First-principles data

hybrid DFT (HSE06) run on AlN, gallium substitutional on aluminum adjacent to a zinc substitutional on aluminum, charge +1, spin 1, about Cs symmetry, nucleus: Al with 4 N at 1.87 to 1.91 Å, 1.91 Å from the atom with the most spin, mean of 2 alike (remark: the isotropic part lacks core polarization) finished: a_iso(²⁷Al) = -11.6 MHz, ²⁷Al dipolar hyperfine coupling b (A_∥ = a_iso + 2b) = 0.59 MHz